Simulation summary

When Ba₃Ir₂O₉ (R-3c, no. 167) is calculated with r²SCAN, the energy to give off O2 is 2.19 eV per molecule and the mass that the first step gives off as O2 is 1.2 %.
We ran r²SCAN on Ba₂SrIrO₆ (C2/m, no. 12) and found that its energy to give off O2 is 3.81 eV per molecule and its mass that the first step gives off as O2 is 4.1 %.
We ran r²SCAN on Ra2BaIrO6 (C2/m) and found that its energy to give off O2 is 4.14 eV per molecule and its mass that the first step gives off as O2 is 4.6 %.
We ran r2SCAN+U on Co₇(CO₃)(P₂O₇)₃ (P-1, no. 2) (remark: the crystal is unstable) and found that its energy to give off O2 is 3.56 eV per molecule.
When Co₂As₂O₇ (P3, no. 143) is calculated with r2SCAN+U (remark: the crystal is unstable), the energy to give off O2 is -0.85 eV per molecule.